Calculated properties

Formula; Space group; Functional; Bulk modulus [GPa]
Hf-Cu-Ru-Rh compound Hf8CuRuRh2; No. 139; DFT (PBEsol); 155
TiPdIn; Cmcm; MACE-MPA-0 (machine-learned potential); 95
cadmium zinc selenide Cd3ZnSe4; No. 115; PET-MAD-S 1.6 (machine-learned potential); 51
Ge1 N4 Si1 Zn2; No. 6; DFT (PBEsol); 169